DFT results

Calculations on the S_P-O_P associate in InP (charge +1, spin 1/2, about Cs symmetry, nucleus: P with 4 In at 2.55 to 2.58 Å, 2.58 Å from the atom with the most spin, mean of 2 alike) with HSE06 (remark: this charge is never the stable one; the isotropic part lacks core polarization) yield a smallest-magnitude principal value of the ³¹P hyperfine tensor of 102 MHz, a ³¹P hyperfine parameter Ayy (principal value of intermediate magnitude) of 104 MHz and a largest-magnitude eigenvalue of A(³¹P) of 145 MHz.
Calculations on the Zn_Ga-Cd_Ga associate in GaP (charge -1, spin 1/2, about Cs symmetry, nucleus: P with 4 Ga at 2.35 to 2.37 Å, 3.73 Å from the atom with the most spin, mean of 2 alike) with HSE06 (remark: the isotropic part lacks core polarization) yield a smallest-magnitude principal value of the ³¹P hyperfine tensor of 0.74 MHz, a ³¹P hyperfine parameter Ayy (principal value of intermediate magnitude) of 0.85 MHz and a largest-magnitude eigenvalue of A(³¹P) of 36.2 MHz.
Calculations on the Ti_Hf-P_Si associate in hafnon (HfO₄Si) (charge -3, spin 1, about C1 symmetry, nucleus: P with 3 O at 1.56 to 1.60 Å and 1 Si at 2.33 Å, part of the defect, 2.88 Å from the atom with the most spin) with HSE06 (remark: the isotropic part lacks core polarization) yield a smallest-magnitude principal value of the ³¹P hyperfine tensor of -0.63 MHz, a ³¹P hyperfine parameter Ayy (principal value of intermediate magnitude) of -1.72 MHz and a largest-magnitude eigenvalue of A(³¹P) of 3.47 MHz.